## CoPt3(11-20) surface (R-3m, rhombohedral), 6.8 Å film
HSE12s results
remark: doubtful: it includes the strain energy of another functional's geometry
E_surf: 2.08 J m⁻²

## Rb2MgFeH6 (P-3m1), (11-20) surface, 9.0 Å film
HSE12s results
ionization energy: 4.58 eV

## Ag2Cu3 (P4_2/m, tetragonal), Cd_Cu (next to 6 Ag and 6 Cu), 1 in 18
hybrid DFT (HSE06) results
electronic DOS in a window of about ±0.4 eV centered on the Fermi energy: 0.237 states/eV per atom

## IrPTe(001) surface (P2_1/c, monoclinic), 9.1 Å film
DFT (r2SCAN) results
remark: doubtful: the gap is so narrow that the bands may be crossed or inverted
calculated Eg: 0.09 eV